Simulation summary

crystal; space group; case; method; remark; result; expt.
Nb3Co2NiSi3; P3m1, no. 156; -; MACE-MPA-0 (machine-learned potential); -; bulk elastic modulus 154 GPa; -
C30H20; P-1, no. 2; 1 GPa; r²SCAN+D4; doubtful: the cell isn't fully relaxed; electron effective mass m* 2.95 m_0; -
SnGeSi4N8; Pm, no. 6; -; r²SCAN; -; "shortest Sn nearest-neighbour distance 1.941 Å; largest Sn–ligand distance in the first coordination shell 2.018 Å"; -
CsYHgSe3; Cmcm, no. 63; uniaxial strain ∥ [010]: +1.5%, transverse dimensions constant; TASK; -; calculated smallest valence-to-conduction band gap at the same k-point 2.470 eV; unstrained CsYHgSe3 (orthorhombic, Cmcm): band gap 2.54 eV (single crystal, (001) face, measured on (001) crystal face)
La2AgAuIn4; Amm2, no. 38; -; HSE; -; bulk elastic modulus 68 GPa; -
TaTi2Si2C5; P3m1, no. 156; -; SOGGA11; -; enthalpy of formation -0.2 eV per atom; -
CO2 phase III; -; -; PBEsol+D3; -; bulk elastic modulus 13 GPa; CO2 (Pa-3): bulk modulus 6.35 GPa (150 K, adiabatic)
GaAlNBi; Pmn2_1, no. 31; -; r²SCAN; -; "power reflection coefficient at 589 nm 48.67 %; refractive index at 589 nm 2.086; Im(ñ) at 589 nm 2.595; refractive index at 193 nm 1.305; Im(ñ) at 193 nm 1.861"; -
SrMnZn3; Pm-3m, no. 221; -; GGA-PBEsol; not the ground state; net spin moment 0.0 μB/atom; -
Cd4ZnS5; R3m; +0.8% biaxial strain in the (0001) plane; r²SCAN; -; "harmonic average of the effective mass of holes over crystal directions 0.390 m_0; energy difference ΔE with respect to the unstrained lattice 0.812 meV atom⁻¹; mean biaxial stress (tension positive) 0.813 GPa"; -
Ir2Ni3; I4/mmm, no. 139; -; GGA-PBEsol; -; "density ρ 15.57 g/cm³; lattice parameter a 2.630 Å; mean distance between the iridium site and the 12 closest atoms 2.581 Å"; -
SnSiTe3; P-31m, no. 162; (0001) biaxial strain, ε = +1.5%; r²SCAN+rVV10; -; cell volume per atom 32 A^3/atom; -
AuGaTe2; I-42d, no. 122; -; PET-MAD-S 1.6 (machine-learned potential); -; cell volume per atom 30 A^3/atom; -
RbLiPtF6; P-31m, no. 162; -; r²SCAN; -; "density ρ 4.940 g/cm³; mean NN distance 2.119 Å; lattice parameter a 5.714 Å; lattice parameter c 9.545 Å"; -
MoCu2B4; Immm, no. 71; -; PET-OMat-S (machine-learned potential); -; enthalpy of formation 0.0 eV per atom; -
CoCN2; P6_3/mmc, no. 194; -; RPA@r²SCAN; -; enthalpy of formation 0.4 eV per atom; -
KNiCl3; Pm-3m, no. 221; -; HSE; "not the ground state; doubtful"; bulk elastic modulus 48 GPa; -
Co4Ga3Al; R-3m, no. 166; 4.5 GPa; r²SCAN; -; ΔV/V -2.103 %; -
Co2Pt2NiAl5; Amm2, no. 38; +2.4% axial strain in the [010] direction; vdW-DF-cx; -; "electronic density of states near the Fermi level (within about 0.2 eV) 0.482 states/eV per atom; spin polarization around the Fermi energy 5.23 %"; -
CuPb5; P4/mmm; -; BEEF-vdW; -; cell volume per atom 30 A^3/atom; -
TiMo5Al2; P-4m2, no. 115; -; SCAN; -; cell volume per atom 15 A^3/atom; -
TaNb3Co2Si4; Cm, no. 8; -; PET-OMat-S (machine-learned potential); -; cell volume per atom 14 A^3/atom; -
In2Cu2Sn3; I4/mmm, no. 139; in the In2Au2Sn3 lattice; r²SCAN; -; electronic density of states near the Fermi level (within about 0.2 eV) 0.406 states/eV per atom; -
HfVS4; P-3m1, no. 164; -; HSE06+D3(BJ); -; largest local spin magnetic moment μ_spin 1.102 μB; -